[LDA] HfN4TiV (Cmc2_1, #36): density of states within about 0.4 eV of the Fermi level = 0.320 states/eV per atom
[TASK] AlPt2 (Pmma, #51): density of states within about 0.4 eV of the Fermi level = 0.218 states/eV per atom
[r2SCAN] Hf4CN (I41md): density of states within about 0.4 eV of the Fermi level = 0.429 states/eV per atom
[PBEsol] AlGa4Ir (I4/mcm, #140), (001) biaxial strain, ε = -2.4%: density of states within about 0.4 eV of the Fermi level = 0.373 states/eV per atom, energy relative to the unstrained cell = 9.782 meV/atom, mean in-plane stress, positive in tension = -4.351 GPa
[PBEsol] Hg2Pb3SnTe6 (Cmmm, #65): density of states within about 0.4 eV of the Fermi level = 0.317 states/eV per atom
[optB88-vdW] B4Mo3V (P-1, #2): density of states within about 0.4 eV of the Fermi level = 0.525 states/eV per atom
[PBEsol] CrTi5MoN7 (R3m): density of states within about 0.4 eV of the Fermi level = 0.463 states/eV per atom, spin polarisation near the Fermi level = 3.48 %, largest spin moment on one atom = 1.955 μB
[r2SCAN] Al12MoNb2 (Cm, #8), under uniaxial strain of -0.5% in the [010] direction: density of states within about 0.4 eV of the Fermi level = 0.421 states/eV per atom, energy relative to the unstrained cell = 0.292 meV/atom, uniaxial stress, positive in tension = -0.985 GPa
[PBEsol] Co10MoTa (R-3, #148): density of states within about 0.4 eV of the Fermi level = 1.285 states/eV per atom, spin polarisation near the Fermi level = -29.66 %, largest spin moment on one atom = 1.059 μB
[rVV10] Hf2NbSnS8 (P2/m): density of states within about 0.4 eV of the Fermi level = 0.278 states/eV per atom, shear modulus (Hill average) = 23.82 GPa, Young's modulus (Hill average) = 59.27 GPa, Poisson's ratio (Hill average) = 0.244
[optPBE-vdW] AgCo3NbNi (R3m, #160): density of states within about 0.4 eV of the Fermi level = 1.106 states/eV per atom, spin polarisation near the Fermi level = -37.45 %, largest spin moment on one atom = 0.761 μB
[SCAN] Nb2V9 (C2/m, #12), P = 12 GPa: density of states within about 0.4 eV of the Fermi level = 1.458 states/eV per atom
[r2SCAN+SOC] GeIr2Si3Ti4 (Imma, #74): density of states within about 0.4 eV of the Fermi level = 0.496 states/eV per atom
[mBEEF] AlCo2CuGaTi (Pmm2, #25), Pmm2 ordering, 0% unlike pairs: density of states within about 0.4 eV of the Fermi level = 0.565 states/eV per atom
[LDA] PtS8Ti3 (P-3m1, #164): density of states within about 0.4 eV of the Fermi level = 0.252 states/eV per atom
[PBEsol+SOC] In3Pu (Pm-3m, #221): density of states within about 0.4 eV of the Fermi level = 1.340 states/eV per atom, largest spin moment on one atom = 4.935 μB, largest orbital moment on one atom, in size = 2.314 μB
[r2SCAN] C4Ta7Zr (Pm, #6): density of states within about 0.4 eV of the Fermi level = 0.409 states/eV per atom
[MS-PBEl] In3AsSb2 (P-3m1), P-3m1 order with 17% unlike pairs: density of states within about 0.4 eV of the Fermi level = 0.521 states/eV per atom
[WC] BiP2Y3 (P-3m1, #164), P = 4 GPa: density of states within about 0.4 eV of the Fermi level = 0.258 states/eV per atom
[rMS-RPBEl] Mo3Se4Te4Ti (Pm, #6): density of states within about 0.4 eV of the Fermi level = 0.369 states/eV per atom
[r2SCAN] Hf2Ta3Al6 (Cmmm), on the lattice of Ta3W2Al6: density of states within about 0.4 eV of the Fermi level = 0.570 states/eV per atom
[PBEsol] FeLaO3 (R-3c, #167), +−+− spin arrangement: density of states within about 0.4 eV of the Fermi level = 0.922 states/eV per atom
[r2SCAN+SOC] Sc8In2AlGa (Imm2), +4.5% biaxial strain in the (100) plane: density of states within about 0.4 eV of the Fermi level = 1.074 states/eV per atom
[PBEsol] LaNb2ScSi2 (Ima2, #46) (remark: doubtful: it relaxed to a cell whose proportions differ from the given one's by over 8%): density of states within about 0.4 eV of the Fermi level = 0.742 states/eV per atom
[HSE06] BaCaCo4Ga8Mg4Sr2 (I4/mmm, #139): density of states within about 0.4 eV of the Fermi level = 0.425 states/eV per atom
[rev-vdW-DF2] In3PbRu2 (Pmna, #53): density of states within about 0.4 eV of the Fermi level = 0.590 states/eV per atom
[BLYP] Al5CoNiTi4 (Pm, #6): density of states within about 0.4 eV of the Fermi level = 0.638 states/eV per atom
[PBEsol+SOC] La2Zn17 (R-3m, #166): density of states within about 0.4 eV of the Fermi level = 0.269 states/eV per atom
[WC] Ge2Ni7Si2 (P3m1, #156), P = 9 GPa: density of states within about 0.4 eV of the Fermi level = 0.494 states/eV per atom
[r2SCAN] Ca4Hf3TiO11 (Pm): density of states within about 0.4 eV of the Fermi level = 0.151 states/eV per atom
[SOGGA] AgAu5Sb4Sn4 (P-1, #2), P = 4 GPa: density of states within about 0.4 eV of the Fermi level = 0.368 states/eV per atom
[MS0] Co6P4Zr (P-6m2, #187), +2.4% (10-10) biaxial strain, out-of-plane dimension fixed: density of states within about 0.4 eV of the Fermi level = 0.699 states/eV per atom